Simulation summary

transition-state theory on r2SCAN+rVV10 predicts that the reaction GeH3CH3(g) → GeH2CH3* + H* (dissociative adsorption) at the two atoms of one dimer (bare Si and bare Si) on clean (001) surface of silicon with 2×1 periodicity (surface supercell of 2.36 nm²) (remark: this method missed its lab check on barriers) has a log10 of the rate of crossing the barrier in s⁻¹ (from the gas at 1 Torr, per free site, 400 °C) of 3.7, a log10 of the rate of crossing the barrier in s⁻¹ (from the gas at 1 Torr, per free site, 600 °C) of 3.3, a log10 of the rate of crossing the barrier in s⁻¹ (from the gas at 1 Torr, per free site, 800 °C) of 3.1, a log10 of the rate of crossing the barrier in s⁻¹ (from the gas at 1 Torr, per free site, 1000 °C) of 3.0, a log10 of the rate constant of crossing the barrier in s⁻¹ (from the adsorbed state, 400 °C) of 10.0 and a log10 of the rate constant of crossing the barrier in s⁻¹ (from the adsorbed state, 600 °C) of 10.5.
transition-state theory on HSE06-D3(BJ)//r2SCAN+rVV10 with a CCSD(T) cluster correction gives the etch step (*O)3GeF + HCl(g) → (*O)2GeClF + *OH (HCl breaking the Ge-O back bond; Ge in place of the reacting Si atom) on α-cristobalite SiO2(101) with 4.9 single silanols per nm² (1.63 nm² cell) (remark: r2SCAN+rVV10 missed its lab check on barriers) a log10 of the rate of crossing the barrier in s⁻¹ (from the gas at 1 Torr, per free site, 25 °C) of -12.8, a log10 of the rate of crossing the barrier in s⁻¹ (from the gas at 1 Torr, per free site, 250 °C) of -6.3, a log10 of the rate of crossing the barrier in s⁻¹ (from the gas at 1 Torr, per free site, 600 °C) of -2.7, a log10 of the rate constant of crossing the barrier in s⁻¹ (from the adsorbed state, 25 °C) of -7.7, a log10 of the rate constant of crossing the barrier in s⁻¹ (from the adsorbed state, 250 °C) of 0.5 and a log10 of the rate constant of crossing the barrier in s⁻¹ (from the adsorbed state, 600 °C) of 4.8.
transition-state theory on rev-vdW-DF2//r2SCAN+rVV10 gives the reaction Si2H6(g) → SiH3* + SiH3* (dissociative adsorption; the two halves go to the two atoms of one dimer) at whichever two nearby dimer atoms give the lowest path (bare Si and bare Si) on clean 2×1 Ge(001) with all top-layer sites occupied by silicon (surface supercell of 2.56 nm²) (remark: r2SCAN+rVV10 missed its lab check on barriers; a lower path may exist) a log10 of the rate of crossing the barrier in s⁻¹ (from the gas at 1 Torr, per free site, 300 °C) of 0.1, a log10 of the rate of crossing the barrier in s⁻¹ (from the gas at 1 Torr, per free site, 400 °C) of 0.3, a log10 of the rate of crossing the barrier in s⁻¹ (from the gas at 1 Torr, per free site, 500 °C) of 0.5, a log10 of the rate constant of crossing the barrier in s⁻¹ (from the adsorbed state, 300 °C) of 6.5, a log10 of the rate constant of crossing the barrier in s⁻¹ (from the adsorbed state, 400 °C) of 7.3 and a log10 of the rate constant of crossing the barrier in s⁻¹ (from the adsorbed state, 500 °C) of 8.0.
transition-state theory on rev-vdW-DF2//r2SCAN+rVV10 predicts that the reaction N-Zr(C5H5)(NMe2)2* + NH3 → N-Zr(C5H5)(NH2)(NMe2)* + HNMe2 (co-reactant's ligand exchange; following N-H* + ZrCp(NMe2)3 → N-Zr(C5H5)(NMe2)2* + HNMe2; the grafted Zr is bonded to one NH of the surface) on β-Si3N4(0001) terminated with 6.0 NH2 and 6.0 NH groups per nm² (surface supercell of 1.50 nm²) (remark: r2SCAN+rVV10 missed its lab check on barriers) has a log10 of the rate of crossing the barrier in s⁻¹ (from the gas at 1 Torr, per free site, 100 °C) of -3.1, a log10 of the rate of crossing the barrier in s⁻¹ (from the gas at 1 Torr, per free site, 200 °C) of -2.0, a log10 of the rate of crossing the barrier in s⁻¹ (from the gas at 1 Torr, per free site, 300 °C) of -1.3, a log10 of the rate of crossing the barrier in s⁻¹ (from the gas at 1 Torr, per free site, 400 °C) of -0.7, a log10 of the rate constant of crossing the barrier in s⁻¹ (from the adsorbed state, 100 °C) of 5.4 and a log10 of the rate constant of crossing the barrier in s⁻¹ (from the adsorbed state, 200 °C) of 7.1.
transition-state theory on r2SCAN+rVV10 gives the etch step (*Ge)2GeF2 + HCl(g) → (*Ge)GeClF2 + *GeH (HCl breaking the Ge-Ge back bond; once the site has reacted with 1 HF) on hydrogen-passivated Ge(100)-2×1 surface with one hydrogen atom on each dimer atom (in-plane cell area of 1.28 nm²) (remark: this method missed its lab check on barriers) a log10 of the rate of crossing the barrier in s⁻¹ (from the gas at 1 Torr, per free site, 25 °C) of -20.8, a log10 of the rate of crossing the barrier in s⁻¹ (from the gas at 1 Torr, per free site, 250 °C) of -10.5, a log10 of the rate of crossing the barrier in s⁻¹ (from the gas at 1 Torr, per free site, 600 °C) of -4.9, a log10 of the rate constant of crossing the barrier in s⁻¹ (from the adsorbed state, 25 °C) of -16.1, a log10 of the rate constant of crossing the barrier in s⁻¹ (from the adsorbed state, 250 °C) of -3.9 and a log10 of the rate constant of crossing the barrier in s⁻¹ (from the adsorbed state, 600 °C) of 2.6.